Simulation summary

Cu2 Fe1 Se4 Si1 (Fmm2); hybrid DFT (HSE06); net magnetization 0.0 μB/atom
As1 B2 P1 (I-42d), -4.5% uniaxial strain along [110], other dimensions held; DFT (PBEsol); lowest zone-centre optic mode frequency (negative when imaginary) 211.4 cm⁻¹
Al2 In1 N3 (P-3m1), +3% uniaxial strain along [1-100]; B3LYP; calculated min. direct gap 4.333 eV
C1 N1 V1 Zr2 (C2); MACE-MPA-0 (machine-learned potential); Hill shear modulus 76.05 GPa; E_VRH 201.0 GPa; ν_VRH 0.322; polycrystalline longitudinal elastic wave velocity vl 6.670 km/s; aggregate shear-wave velocity VS 3.420 km/s; Debye temperature (elastic) 481.9 K
Co1 Ga2 Ru1 (C2/m); DFT (PBEsol); V/N 13 Å³/atom
Ge1 La1 Zr1 (P4/nmm); r2SCAN+SOC; calculated band-gap energy 0.0 eV
Al1 Ca1 Sb1 (I4/mmm); DFT (PBEsol); calculated band-gap energy 0.0 eV
Ge2 La3 Si1 Zn3 (R32); DFT (r2SCAN); formation energy per atom -0.8 eV per atom
Br6 Ni1 Sr1 (R-3m); hybrid DFT (HSE06) (remark: doubtful: it relaxed to a cell whose proportions differ from the given one's by over 8%); formation energy per atom -1.0 eV per atom
MgSn2As2 (Cmc21); MACE-MPA-0 (machine-learned potential); V/N 26 Å³/atom
Ag1 Mg2 Pd1 (Fm-3m); BEEF-vdW; mean density of states in a window of roughly ±0.2 eV centred on EF 0.340 states/eV per atom; Fermi-surface average of vF 11.01 10⁵ m/s
Al1 B3 N4 (P-4m2), at 3 GPa; PET-OMAD-S (machine-learned potential); V/N 7 Å³/atom
Cs1 O1 Sb1 Sr2 (P4/mmm); MACE-MPA-0 (machine-learned potential); second-order elastic constant C44 10.98 GPa; ν_VRH 0.273; polycrystalline longitudinal elastic wave velocity vl 3.590 km/s; aggregate shear-wave velocity VS 2.007 km/s; Debye temperature (elastic) 213.2 K
Cu1 Hg3 (I4/mmm); hybrid DFT (HSE06); V/N 20 Å³/atom
Hf2PtTe6 (P-3m1); r2SCAN+D3(BJ); formation energy per atom -0.8 eV per atom
Ti2S (P-3m1); DFT (r2SCAN); formation energy per atom -1.1 eV per atom